First-principles data

[ωB97M-V/SMD//B3LYP-D4] aqueous cleavage of the Si-Ge bond of SiH2-Ge on an edge of a ten-atom cage cut from silicon and capped with H, as on a (100) face, with Si elsewhere (a cluster model of SiGe) by HF2⁻, 3 further explicit waters, etchant at 1 mol/L, associative path (remark: this method missed its lab check; no saddle was found, so a constrained structure stands in for it): Gibbs energy of the second transition state relative to the separated reactants (Si-Ge breaks, 25 °C) = 70.1 kJ/mol